V$_2$Mo$_{13}$(001) surface (No. 2), 12.7 Å film by BLYP (remark: doubtful: it includes the strain energy of another functional's geometry) -> surface energy 2.65 J m⁻²
FeRh$_4$Si$_2$(10$\bar{1}$1) surface (No. 166), 3.5 Å film by hybrid DFT (HSE06) (remark: doubtful: it includes the strain energy of another functional's geometry) -> surface energy 2.03 J m⁻²
Sn3Si2 (Cm) by DFT (r2SCAN) -> D(E) averaged from about 0.4 eV below to about 0.4 eV above E$_F$ 0.123 states/eV per atom
MgPd$_5$Zn$_2$ (No. 139), neutral Zn on the Mg site ($\mathrm{Zn_{Mg}}$), 32-atom cell, from the pure elements by PET-OMAD-S (machine-learned potential) -> defect formation enthalpy ΔH$_f$ 0.64 eV
Fe$_5$Ga$_3$ (No. 65), neutral Fe on the Ga site ($\mathrm{Fe_{Ga}}$) (next to 10 Fe and 2 Ga), 32-atom cell, Fe-rich by r²SCAN+rVV10 (remark: doubtful: it includes the strain energy of another functional's geometry) -> defect formation enthalpy ΔH$_f$ 0.36 eV
CdSnAsSb (No. 9) by DFT (r2SCAN) -> unit cell dimension a 9.001 Å, cell length b 9.010 Å, unit-cell parameter c 7.631 Å
Nb$_5$SiAs$_2$(101) surface (No. 140), 11.4 Å film by DFT (PBEsol) -> work function φ 4.03 eV
La2CrIr3P4 (P-4m2), neutral Cr-on-P antisite (site 1 of 3), 30-atom cell by DFT (r2SCAN) (remark: not the ground state) -> mean outward NN displacement Δr around the defect 0.079 Å, displacement d$_{max}$ of the most displaced host atom 0.115 Å
Sr$_2$ZnSbP (No. 46) by AM05 (remark: doubtful: it includes the strain energy of another functional's geometry) -> formation energy -0.88 eV/atom
Cd$_2$Hg$_2$SSe$_3$(11$\bar{2}$0) surface (No. 156), 10.7 Å film by MS-PBEl -> ionization energy 5.54 eV
TlF$_3$(010) surface (No. 62), 7.1 Å film by vdW-DF-cx (remark: doubtful: it includes the strain energy of another functional's geometry) -> surface energy 0.42 J m⁻²
RuNiCu$_8$Al$_2$ (No. 156), Au on the Ni site ($\mathrm{Au_{Ni}}$), 1 in 4 by r²SCAN+rVV10 -> substitution energy 0.49 eV
TaIr, film, in (101) orientation,, about 11 Å thick ({210} on the underlying cubic axes), with Co for the outermost Ir by DFT (PBEsol) -> D(E) averaged from about 0.2 eV below to about 0.2 eV above E$_F$ 0.965 states/eV per atom
Au$_2$Zn$_2$In (No. 127), neutral In on the Zn site ($\mathrm{In_{Zn}}$), 30-atom cell by DFT (r2SCAN) -> D(E) averaged from about 0.4 eV below to about 0.4 eV above E$_F$ 0.302 states/eV per atom
Ti6Pb2O (P-3m1), (10-10) surface, 10.3 Å film by vdW-DF2 -> work function φ 4.33 eV
InSe, film, in (001) orientation,, about 9 Å thick by rMS-RPBEl -> theoretical electronic band gap 0.00 eV